melt-quenched amorphous InGaZnO$_4$ (quench rate 270 K/ps), O atom (bonded to 2 In and 2 Zn; 2.85 Å from the defect) at interstitial H (charge +1; as a hydroxyl; nearest metals Zn at 2.3 Å, In at 2.6 Å, Ga at 2.6 Å, Zn at 2.7 Å and In at 3.0 Å) | HSE06 on r2SCAN geometries (remark: such values missed their lab check; a learned potential made the glass) | nuclear quadrupole coupling constant C_Q of ¹⁷O: 2.48 MHz